According to LAK on r²SCAN geometries, a Zn atom (neighbours O at 1.91, 1.93 and 2.09 Å; H at 1.72 Å; nearest metal In at 3.16 Å; 1.72 Å from the defect) at an O vacancy holding one H (charge +1; as H on metal; the missing O was bonded to 2 In and 1 Zn; nearest metals Zn at 1.9 Å, In at 2.1 Å, In at 2.3 Å, Ga at 3.2 Å and Ga at 3.3 Å) in amorphous InGaZnO<sub>4</sub> quenched at 270 K/ps (remark: such values missed their lab check; a learned potential made the glass) has a QCC C_Q for Zn-67 of 17.7 MHz and an EFG asymmetry parameter η of 0.59.
At the LAK on r²SCAN geometries level, a Zn atom (bonded to 4 O at 1.88 to 2.09 Å) in amorphous Ga-Zn oxide (Ga:Zn = 1:5) (defect-free, quenched sample 1) (remark: such values missed their lab check; a learned potential made the glass) shows a QCC C_Q for Zn-67 of -24.9 MHz.
At the r2SCAN level, a Zn atom (bonded to 4 O; 3.64 Å from the defect) at an O vacancy holding one H (charge +1; as H on metal; the missing O was bonded to 4 In; nearest metals In at 2.0 Å, In at 2.3 Å, In at 2.5 Å, In at 2.7 Å and In at 3.6 Å) in amorphous In-Ga-Zn oxide (In:Ga:Zn = 2:1:1) (remark: such values missed their lab check; a learned potential made the glass) shows a QCC C_Q for Zn-67 of -15.2 MHz and an EFG asymmetry parameter η of 0.72.
According to LAK on r²SCAN geometries, a Zn atom (bonded to 4 O at 1.92 to 2.05 Å) in amorphous In-Ga-Zn oxide (In:Ga:Zn = 4:2:3) (defect-free, quenched sample 4) (remark: such values missed their lab check; a learned potential made the glass) has a QCC C_Q for Zn-67 of 25.9 MHz.
At the LAK on r²SCAN geometries level, a Zn atom (bonded to 5 O; 2.45 Å from the defect) at interstitial H (charge -1; as a hydroxyl; nearest metals Zn at 2.5 Å, Zn at 2.6 Å, Zn at 2.7 Å, Ga at 2.8 Å and Ga at 2.8 Å) in amorphous In-Ga-Zn-O (In:Ga:Zn = 1:3:6) (remark: such values missed their lab check; a learned potential made the glass; metals trap two of the electrons, and in HSE06 such forms are almost never as stable as charge +1) shows a QCC C_Q for Zn-67 of 12.1 MHz.
According to r²SCAN with semicore states, a Zn atom (bonded to 4 O at 1.94 to 2.07 Å) in amorphous In-Ga-Zn oxide (In:Ga:Zn = 5:1:6) (defect-free, quenched sample 3) (remark: such values missed their lab check; a learned potential made the glass) has a QCC C_Q for Zn-67 of 15.7 MHz.
According to HSE06 on r²SCAN geometries, a Zn atom (bonded to 4 O at 1.91 to 2.10 Å) in amorphous In-Ga-Zn-O (In:Ga:Zn = 1:1:2) (pristine, quenched model 1) (remark: such values missed their lab check; a learned potential made the glass) has a QCC C_Q for Zn-67 of 24.2 MHz.
At the HSE06 on r²SCAN geometries level, a Zn atom (bonded to 4 O at 1.90 to 2.04 Å) (the lower in coupling of 2 such) in amorphous oxide of In and Zn in the atomic ratio 1:3 (pristine, quenched model 2) (remark: such values missed their lab check; a learned potential made the glass) shows a QCC C_Q for Zn-67 of 18.5 MHz.